First-principles data

## tetragonal Mo2CdCaO8 (I-4, tetragonal), biaxial ε∥ = +1%, (100) plane
DFT (PBEsol) results
strain energy per atom: 0.889 meV per atom
direction-averaged in-plane stress σip (positive for tension): 1.319 GPa

## cubic ordered InAs0.75P0.25 (P-43m, cubic)
DFT (PBE) results
remark: doubtful
Vickers hardness HV from an empirical formula: 3.011 GPa
isotropic aggregate VP: 3.885 km/s
speed of sound (shear waves, polycrystal): 1.968 km/s
ΘD (elastic): 214.2 K

## CrWN2 (P-3m1), +1% uniaxial strain along [0001]
DFT (PBE) results
remark: doubtful
V/N: 9.3 Å³/atom

## ordered Cd0.5Mg0.5Cl2, two-dimensional crystal, in-plane εxx = εyy = +1.6%
DFT (PBE) results
VBM depth below vacuum: 8.00 eV